DFT results

PBEsol (partly with r²SCAN force constants) + T-matrix and Boltzmann transport gives a vacancy on Sb's site in zinc-blende GaSb (space group F-43m) (charge +1, no free-carrier scattering, 1e20 defects/cm³) (remark: the same calculation in r2SCAN missed its lab check on dopants that give free carriers; the defect's scattering is probably a little low; from a small supercell, whose images affect the defect strongly; the host's gap nearly or wholly closes in this functional; a lower structure may have been missed; this charge state may not be the stable one) a phonon heat conductivity at a temperature of 200 K of 10.5 W/m·K, a phonon heat conductivity at a temperature of 400 K of 6.72 W/m·K and a phonon heat conductivity at a temperature of 600 K of 5.01 W/m·K. HSE06 (partly with r²SCAN force constants) + T-matrix and Boltzmann transport predicts that a niobium-for-gallium substitution (Nb_Ga) in GaN (1×10²⁰ defects per cm³ in the +1 charge state, 1 unpaired spin each, without phonon-carrier scattering, isotropic average) (remark: the same calculation in r2SCAN missed its lab check on dopants that give free carriers; the defect's scattering is probably a little low; leaves out scattering by the defect's spin or reorientation; from a small supercell, whose images affect the defect strongly) has a phonon heat conductivity at a temperature of 200 K of 141 W/m·K, a phonon heat conductivity at a temperature of 400 K of 86.4 W/m·K and a phonon heat conductivity at a temperature of 600 K of 63.4 W/m·K. HSE06 (partly with r²SCAN force constants) + T-matrix and Boltzmann transport predicts that Fe on C's site in 4H-SiC (space group P63mc) (4H polytype, quasi-cubic (k) C site, charge +1, 1 unpaired electron, Fe relaxed off the site, like an interstitial beside a vacancy, no free-carrier scattering, 1e20 defects/cm³, averaged over directions) (remark: the same calculation in r2SCAN missed its lab check on dopants that give free carriers; the defect's scattering is probably a little low; leaves out scattering by the defect's spin or reorientation; may not be converged in the phonon mesh; from a small supercell, whose images affect the defect strongly) has a phonon heat conductivity at a temperature of 200 K of 255 W/m·K, a phonon heat conductivity at a temperature of 400 K of 116 W/m·K and a phonon heat conductivity at a temperature of 600 K of 81.4 W/m·K. HSE06 (partly with r²SCAN force constants) + T-matrix and Boltzmann transport gives a germanium-for-zirconium substitution (Ge_Zr) in monoclinic ZrO2 (space group P2_1/c) (defect charge q = 0, n_def = 1 × 10^20 cm^-3, orientation-averaged) (remark: the same calculation in r2SCAN missed its lab check; the host's anharmonic force constants fit less well than usual) a phonon heat conductivity at a temperature of 200 K of 13.7 W/m·K, a phonon heat conductivity at a temperature of 400 K of 7.13 W/m·K and a phonon heat conductivity at a temperature of 600 K of 5.07 W/m·K.